NbS<sub>2</sub> (P6<sub>3</sub>/mmc, no. 194), 2D sheet, 4 layers by PBE => vacuum work function 6.2 eV
ordered Hf<sub>0.5</sub>Zr<sub>0.5</sub>Si(010) (Pmc2<sub>1</sub>, no. 26), 15.7 Å film by PBE => vacuum work function 4.0 eV
α-Hf(10-10), 13.7 Å film by PBEsol => vacuum work function 4.0 eV [observed: Hf (P63/mmc): work function = 3.53 eV (thermal work function, thermionic)]
Hf<sub>2</sub>ZrCN<sub>2</sub>(10-10) (P-3m1, no. 164), 11.2 Å film by PBE => vacuum work function 3.7 eV
PtTe(11-20) (R-3m, no. 166), 4.0 Å film by PBE => vacuum work function 4.5 eV
CrAu<sub>4</sub>(110) (I4/m, no. 87), 13.8 Å film by PBE => vacuum work function 4.9 eV
Li<sub>2</sub>MgTl(110) (Fm-3m, no. 225), 7.1 Å film by PW91 => vacuum work function 3.6 eV
SrAg<sub>2</sub>(110) (Imma, no. 74), 10.3 Å film by PBE => vacuum work function 3.2 eV